First-principles data

Task: estimate the DFT-PBEsol result for a (010)-oriented surface of orthorhombic BiVO4 (thickness t = 17.8 Å).
Answer: ionization potential 7.4 eV

Task: estimate the DFT (r2SCAN) result for a (100)-oriented surface of BaRuIrGe2 [No. 119] (thickness t = 8.5 Å).
Answer: ionization potential 3.8 eV

Q: What does HISS give for a (11-20)-oriented surface of SnGe4S2Se3 [No. 160] (thickness t = 7.8 Å) (remark: doubtful: the cells may differ in a second way, such as a distortion that only some of them made, so their differences needn't come from the stated change)?
A: The ionization potential is 5.3 eV.

Q: What does HISS give for the (010) surface of RbTlCdSe2 [C2/m] (4.4 Å film)?
A: The ionization potential is 4.5 eV.

Q: What does r²SCAN+rVV10 give for a sheet of InGa3Se3S?
A: The ionization potential is 6.2 eV.

Task: estimate the DFT (LDA) result for a (010)-oriented surface of PbSnSSe [No. 11] (thickness t = 4.2 Å).
Answer: ionization potential 5.0 eV

Q: What does HSE06+D3 give for a sheet of InSiTe3 [P-31m] (2 layers)?
A: The ionization potential is 5.6 eV.

Q: What does r²SCAN+D3(BJ) give for a sheet of Hf2ZrSn2S10 [No. 8] (thickness of 2 layers)?
A: The ionization potential is 6.9 eV.

Task: estimate the r²SCAN+D3(BJ) result for a (11-20)-oriented surface of MgYCuP2 [No. 156] (thickness t = 16.0 Å).
Answer: ionization potential 3.9 eV

Q: What does DFT (r2SCAN) give for the (11-20) surface of GaAlBi2 [R3m] (9.0 Å film)?
A: The ionization potential is 4.4 eV.

Task: estimate the DFT-PBEsol result for the (100) surface of MgSO4 [I41/amd] (9.9 Å film).
Answer: ionization potential 7.8 eV

Task: estimate the mBEEF result for the (010) surface of In2Al3As5 [Cm] (4.1 Å film).
Answer: ionization potential 5.8 eV

Task: estimate the hybrid DFT (HSE06) result for a (100)-oriented surface of ZrTiAs2Te2 [No. 44] (thickness t = 3.6 Å).
Answer: ionization potential 4.7 eV

Q: What does HISS give for a (100)-oriented surface of MgZn2WN4 [No. 121] (thickness t = 7.0 Å)?
A: The ionization potential is 6.9 eV.

Task: estimate the DFT-PBEsol result for an aluminum-for-molybdenum substitution (Al_Mo) in a sheet of MoTe2 (doped with 6.25% aluminum).
Answer: ionization potential 4.8 eV

Task: estimate the DFT (LDA) result for a sheet of Sc2O2ClBr [No. 25] (thickness of 3 layers) (remark: doubtful).
Answer: ionization potential 7.6 eV

Q: What does vdW-DF2 give for the (010) surface of In2Ga3As3Sb2 [Cm] (6.4 Å film)?
A: The ionization potential is 5.0 eV.

Q: What does DFT (r2SCAN) give for the (010) surface of K2Se5 [C2/m] (12.4 Å film)?
A: The ionization potential is 4.6 eV.

Q: What does HSE06+D3 give for a sheet of Sr2CaI6 [C2/m] (1 layer)?
A: The ionization potential is 7.5 eV.

Q: What does DFT (r2SCAN) give for a sheet of SnSe?
A: The ionization potential is 4.5 eV.

Q: What does HSE12 give for a (010)-oriented surface of β-SrHN (thickness t = 7.8 Å)?
A: The ionization potential is 3.8 eV.

Q: What does HSE12s+SOC give for the (100) surface of BaCaZnP2 [Cmc21] (8.3 Å film)?
A: The ionization potential is 3.7 eV.

Q: What does r²SCAN+D3(BJ)-ATM give for a (100)-oriented surface of AgCuAl2S4 [No. 121] (thickness t = 5.3 Å)?
A: The ionization potential is 6.0 eV.

Q: What does DFT (r2SCAN) give for a (11-20)-oriented surface of RhAl3S6 [No. 148] (thickness t = 6.0 Å)?
A: The ionization potential is 6.1 eV.